First-principles data

r2SCAN meta-GGA predicts that Bi₅La₃O₁₂ (310) in #217 has a surface energy of 0.80 J/m². r2SCAN meta-GGA predicts that AlCoFeTi (100) in #216 (NM calculation) (remark: may be polar) has a surface energy of 3.42 J/m².